Simulation summary

Formula, Case, Method, Remark, Result
bare W(110), "HfI4 adsorbed on a full inhibitor layer of pyridine (bound by pyridine → C5H4N* + ½ H2; 4.7 per nm²), less one molecule per cell,, 1.48 nm² cell, gas at 10 Pa", transition-state theory on rev-vdW-DF2//r²SCAN+rVV10, not checked against measurements; it binds more strongly between the inhibitors; with estimated vibrations, "log10 of the equilibrium fractional coverage by the intact molecule, ignoring reactions (250 °C) -6.6"
Ru(0001) surface covered by disordered RuO2 with 3.8 OH/nm² (Ru native-oxide model), "MoCl5 adsorbed on a full inhibitor layer of aniline (bound by aniline + OH* → C6H6N* + H2O; 3.8 per nm²), less one molecule per cell,, 1.57 nm² cell, gas at 10 Pa", transition-state theory on r²SCAN+rVV10, not checked against measurements; one patch of a glass that a learned potential made; with estimated vibrations, "log10 of the equilibrium fractional coverage by the intact molecule, ignoring reactions (400 °C) -3.2"